First-principles data

Formula, Symmetry, Method, Result, expt.
rhombohedral Zr2Be17, R-3m, r2SCAN+rVV10, bulk modulus 131 GPa, -
4H-SnSe2, P63mc, vdW-DF-cx, formation energy -0.34 eV/atom, SnSe2 (P-3m1): formation enthalpy = -0.4308 eV/atom (298 K)
NbSeS, P-3m1, rev-vdW-DF2, magnetic moment 0.00 μB/atom, -
trigonal CsK2ScV2O8, P-3m1, r2SCAN meta-GGA, calculated band gap 3.55 eV, -